Compound; Symmetry; Method; Result
HgPt; #123; r2SCAN; bulk elastic modulus 164 GPa
VLiPO4; #63; PBE+U; cell volume per atom 10.5 Å³/atom
Ni3Sr4O9; #174; r2SCAN; cell volume per atom 13.0 Å³/atom
SnTi3; #221; r2SCAN; net magnetization 1.00 μB/atom
Tl2PtCl6; Fm-3m; HSEsol; computed electronic band gap 2.75 eV
monoclinic CuF2; -; r2SCAN+D4; computed electronic band gap 1.35 eV
CrCs4P3; #87; r2SCAN+rVV10; heat of formation -0.47 eV atom⁻¹
Sc2BrCl2; C2/m; HSEsol; cell volume per atom 25.4 Å³/atom